Computed values

- La2MgRh5B2 (P4/mbm): r2SCAN states at the Fermi level per eV per atom of its element (La 5d) 0.24, states at the Fermi level per eV per atom of its element (La 4f) 0.035, states at the Fermi level per eV per atom of its element (Rh 4d) 0.33, states at the Fermi level per eV per atom of its element (B 2p) 0.23
- SrCaPdAu (F-43m): r2SCAN states at the Fermi level per eV per atom of its element (Sr 4d) 0.82, states at the Fermi level per eV per atom of its element (Ca 3d) 0.51, states at the Fermi level per eV per atom of its element (Pd 4d) 0.093, states at the Fermi level per eV per atom of its element (Au 5d) 0.036